Computed values

Compound  Space group  System  Method  Remark  Result  experimental value
YGe₃  Cmcm  -  vdW-DF-cx  -  theoretical bandgap 0.00 eV  -
WCo2Al  Fm-3m  -  TM  doubtful  average volume per atom 12.5 A^3/atom  -
Y2PtAuGa4Al8  I4/mmm  -  GGA-PBEsol  -  average volume per atom 18.2 A^3/atom  -
La2TiZnAs2O2  P-4m2  +0.75% uniaxial strain along [100]  GGA-PBEsol  -  average volume per atom 18.6 A^3/atom  -
WMo₃Te₈  Imm2  (010) biaxial strain, ε = +0.75%  rev-vdW-DF2  -  average volume per atom 25.7 A^3/atom  -
Sn₂SiC  R3m  -  r²SCAN  doubtful  density of states N(E) averaged over approximately EF ± 0.2 eV 0.301 states/eV per atom  -
rock salt AgCl  Fm3̄m  -  SevenNet-0 (machine-learned potential)  -  K0 40 GPa  bulk modulus 43.4 GPa (295 K, derived from single-crystal elastic constants)
WNb₄B₆  Cmmm  -  GGA-PBEsol  -  formation energy from the elements -0.70 eV per atom  -
CsNaInBi  R3m  -  GGA-PBEsol  -  formation energy from the elements -0.24 eV per atom  -
Pd₃Co  Pmmn  udud magnetic order  GGA-PBEsol  -  density of states N(E) averaged over approximately EF ± 0.4 eV 1.635 states/eV per atom; largest on-site spin moment 2.073 μB; energy relative to the state initialized with parallel spins 174.5 meV per Co atom  Pd3Co (phase not stated): ordered moment 1.92 μB (for Co, neutron diffraction)
Sn₄NbTa  I422  (110) biaxial strain, ε = +3%  HSE  -  average volume per atom 23.1 A^3/atom  -
TiAl3-type InPd₃  I4/mmm  uniaxial strain ∥ [100]: +1.5%  r²SCAN  -  density of states N(E) averaged over approximately EF ± 0.2 eV 0.368 states/eV per atom; average electron speed at the Fermi level 7.049 10⁵ m/s; elastic strain energy 0.997 meV per atom; applied uniaxial stress (σ > 0 for tension) 1.361 GPa  -